Calculations on the Mn-decorated (001) Σ5 twist GB in BCC Mo (substitutional (Mo replaced), solute loading 1.01 atoms per nm²) with r2SCAN + Landauer transport (remark: this method missed its lab check on pure metals' clean boundaries; what a magnetic solute adds depends strongly on the functional; the functionals differ on the solute's moment; may not be converged) yield a specific resistance of the spin-up channel of 2.28 fΩ m² and an AR_↓ of 2.25 fΩ m².

Calculations on a Ga atom (bonded to 5 O; 3.90 Å from the defect) at interstitial H (charge -1; as H on metal; nearest metals Ga at 1.5 Å, Ga at 2.2 Å, Ga at 2.6 Å, Ga at 3.2 Å and Ga at 3.3 Å) in amorphous indium gallium oxide with an atomic In:Ga ratio of 1:5 with DFT-r2SCAN (remark: such values missed their lab check; a learned potential made the glass; usually not the lowest form at this charge) yield a quadrupole interaction constant C_Q of the ⁷¹Ga nucleus of 15.3 MHz and an EFG asymmetry parameter η of 0.79.

With r2SCAN on r2SCAN+rVV10 geometries, we obtain for the adsorbed product of the step O-H* + O-Ti(NMe2)3* → (O)2Ti(NMe2)2* + HNMe2 (earlier: Ti(NMe2)4 binds at O-H and loses NMe2 as HNMe2) on OH-terminated amorphous Ta<sub>2</sub>O<sub>5</sub> (4.7 OH nm⁻²) (surface concentration Γ = 0.79 nm⁻²) (remark: one small patch, and a learned potential made the glass; the surface is metastable, as it has a lower form; the product may have lower forms) a vacuum-level shift upon adsorption (vs. the adsorbate-free surface) of 0.03 eV.

With DFT-r2SCAN, we obtain for a pair made of an O-site vacancy and an O-site vacancy (V<sub>O</sub>–V<sub>O</sub>) in ordered Hf<sub>0.5</sub>Zr<sub>0.5</sub>O<sub>2</sub> (space group Pc) (on the O site with 2 Hf + 1 Zr neighbours at a mean 2.11 Å and the O site with 2 Hf + 2 Zr neighbours at a mean 2.19 Å, net spin 1 μB at charge -1 and 0 μB at charge -2, metastable configuration at charge -1) (remark: one charge is never the lowest (negative U)) a ΔQ (-1/-2) of 4.82 amu^½ Å and a maximum atomic displacement between charge states -1 and -2 of 0.43 angstrom.

Calculations on Co(CH<sub>2</sub>CHCH<sub>2</sub>)(CO)(ads) → Co(CH<sub>2</sub>CHCH<sub>2</sub>)(ads) + CO(ads) on mixed-terminated (Co/Si) CoSi<sub>2</sub>(110) with optB88-vdW//rev-vdW-DF2 (remark: this method puts whole depositions too far uphill) yield a ΔE<sub>rxn</sub> (species adsorbed separately) of -1.03 eV.

Calculations on a pair made of a Si-site vacancy and W at an interstitial site (V<sub>Si</sub>–W<sub>i</sub>) in NiSi<sub>2</sub> (space group Fm-3m) (in a hole beside the vacant site) with RPBE + defect scattering theory (remark: not checked against measurements; the real crystal may never be dilute in its defects) yield a dilute-limit defect resistivity per at.% of 27.5 μΩ cm per at.%.

With TASK, we obtain for Si on C's site near the interface of nitrided SiO2 on the polar faces of 4H-SiC (0.7 Å into the 4H-SiC from interface 1, the Si face, (0001), of 4H-SiC against nitrided SiO2, at a site bonded to 4 Si) (remark: one site in one model; one charge is only metastable; includes a wider rearrangement of the stack; its rebonding leaves an atom further out short of a bond; the same calculation in HSE06 missed its lab check) a thermodynamic charge-state transition energy (+3/+2) measured from the valence band top of 4H-SiC of -1.78 eV.

With DFT-HSE06, we obtain for Ge on Si's site next to Sn on Si's site in α-quartz SiO2 (space group P3221) (net spin 0 μB at charge 0 and 1 μB at charge -1) (remark: the same atoms are lower as another defect) a ΔQ (0/-1) of 5.72 amu^½ Å and a maximum atomic displacement between charge states 0 and -1 of 0.63 angstrom.